Calculated properties

* alpha-Al2O3, La atom occupying an Al lattice site complexed with H at an interstitial site, charge 0, spin 1/2, about C1 symmetry, nucleus: Al with 6 O at 1.86 to 1.98 Å and 1 H at 1.90 Å, 1.9 Å from the atom with the most spin: HSE (remark: this charge is never the stable one; the isotropic part lacks core polarization) isotropic component of the aluminum-27 hyperfine interaction -29.3 MHz, axial part b of the aluminum-27 hyperfine interaction (A∥ = A_iso + 2b) 3.33 MHz
* wurtzite AlN, Be atom occupying an Al lattice site complexed with a Zr atom occupying an Al lattice site, charge +1, spin 1/2, about C1 symmetry, nucleus: Al with 4 N at 1.87 to 1.90 Å, 1.89 Å from the atom with the most spin, the higher in isotropic coupling's size of 2 such: PBEsol on HSE06 geometries (remark: the isotropic part lacks core polarization) isotropic component of the aluminum-27 hyperfine interaction -21.9 MHz, axial part b of the aluminum-27 hyperfine interaction (A∥ = A_iso + 2b) 0.76 MHz